First-principles data

Y3CuGa2Al3 [P-62m]
functional: r2SCAN
mean Bader charge (Y): 1.55 e
mean Bader charge (Cu): -1.73 e
mean Bader charge (Ga): -1.92 e
mean Bader charge (Al): 0.31 e

Fe14AlSi [P4/mmm]
functional: r2SCAN
mean Bader charge (Fe): -0.07 e
mean Bader charge (Al): 1.39 e
mean Bader charge (Si): -0.35 e

SrAg3Au [Cmcm, no. 63]
functional: r2SCAN
mean Bader charge (Sr): 1.44 e
mean Bader charge (Ag): -0.19 e
mean Bader charge (Au): -0.87 e

AgCdSb [F-43m, no. 216]
functional: r²SCAN+rVV10
mean Bader charge (Ag): -0.25 e
mean Bader charge (Cd): 0.46 e
mean Bader charge (Sb): -0.20 e

Pu2RuAg [P4/mmm, no. 123]
functional: r2SCAN
mean Bader charge (Pu): 0.98 e
mean Bader charge (Ru): -1.27 e
mean Bader charge (Ag): -0.70 e

Cs2UO2Se2 [C2/m, no. 12]
functional: r²SCAN+rVV10
mean Bader charge (Cs): 0.83 e
mean Bader charge (U): 2.58 e
mean Bader charge (O): -1.03 e
mean Bader charge (Se): -1.09 e

CeOI2 [R3m, no. 160]
functional: r²SCAN+rVV10
mean Bader charge (Ce): 2.10 e
mean Bader charge (O): -1.19 e
mean Bader charge (I): -0.46 e

Ca3Pd4As4 [Pmmm, no. 47]
functional: r2SCAN
mean Bader charge (Ca): 1.45 e
mean Bader charge (Pd): -0.48 e
mean Bader charge (As): -0.61 e

KP15 [P-1, no. 2]
functional: r²SCAN+rVV10
mean Bader charge (K): 0.81 e
mean Bader charge (P): -0.05 e

Co21Al2B6 [Fm-3m, no. 225]
functional: r2SCAN
mean Bader charge (Co): -0.05 e
mean Bader charge (Al): 1.99 e
mean Bader charge (B): -0.48 e

c-Zr3N4 [I-43d]
functional: r2SCAN
mean Bader charge (Zr): 2.31 e
mean Bader charge (N): -1.73 e

K2NaCaCl5 [Cmc2_1, no. 36]
functional: r²SCAN+rVV10
mean Bader charge (K): 0.86 e
mean Bader charge (Na): 0.87 e
mean Bader charge (Ca): 1.60 e
mean Bader charge (Cl): -0.84 e

Y2CoGa3 [Cm, no. 8]
functional: r2SCAN
mean Bader charge (Y): 1.60 e
mean Bader charge (Co): -0.74 e
mean Bader charge (Ga): -0.82 e

La2Zn3Ga5 [Ibam, no. 72]
functional: r2SCAN
mean Bader charge (La): 1.46 e
mean Bader charge (Zn): -0.29 e
mean Bader charge (Ga): -0.41 e

HfAgIn [Cmcm]
functional: r2SCAN
mean Bader charge (Hf): 1.07 e
mean Bader charge (Ag): -0.68 e
mean Bader charge (In): -0.39 e

CaLa2Sn2 [P4/mbm, no. 127]
functional: r2SCAN
mean Bader charge (Ca): 1.26 e
mean Bader charge (La): 1.19 e
mean Bader charge (Sn): -1.68 e